harmonic transition-state theory on optB88-vdW//rev-vdW-DF2 predicts that CH₃C(CH)OH(ads) → CH₃C(CH)O(ads) + H(ads) on the Mo(110) surface (remark: the same calculation in rev-vdW-DF2 missed its lab check on barriers) has a lg(k_fwd/s⁻¹) at 200 °C of 9.5, a lg(k_fwd/s⁻¹) at 300 °C of 10.2, a lg(k_fwd/s⁻¹) at 400 °C of 10.7 and a log10 of the backward rate constant in site⁻¹ s⁻¹ at 300 °C and unit coverages of 0.1. r²SCAN predicts that a vacancy of O in HfZrO4 (Pc) (polar orthorhombic phase, Hf and Zr in alternate (001) planes, charge -2, on the O site with 2 Hf at 2.13 to 2.25 Å and 2 Zr at 2.13 to 2.26 Å, atom: Zr with 6 O at 2.09 to 2.51 Å, 2.0 Å from the defect) (remark: the vacancy's electrons may be shared out unevenly) has a net Bader charge on Zr in the ground state of 2.03 e and a Zr Bader charge variation ΔQ with respect to the perfect lattice of -0.64 e.